Calculated properties

perovskite-phase LaYO3, equilibrium Pnma lattice, pseudocubic axes a, b, c from shortest to longest by PBEsol on r2SCAN+rVV10 geometries (remark: not checked against measurements) -> average lanthanum Born charge along a 4.30 e, average La Born charge Z* parallel to b 4.30 e, Born effective charge along c averaged over all La ions 3.70 e, average yttrium Born charge along a 3.97 e, average Y Born charge Z* parallel to b 3.97 e, Born effective charge along c averaged over all Y ions 3.85 e
perovskite-phase LaScO3, (001) film, biaxial ε_∥ = 0%, SG Pnma, pc axes a ≤ b by PBEsol on r2SCAN+rVV10 geometries (remark: not checked against measurements) -> average lanthanum Born charge along a 4.31 e, average La Born charge Z* parallel to b 3.97 e, Born effective charge along c averaged over all La ions 4.31 e, average scandium Born charge along a 4.07 e, average Sc Born charge Z* parallel to b 4.04 e, Born effective charge along c averaged over all Sc ions 4.07 e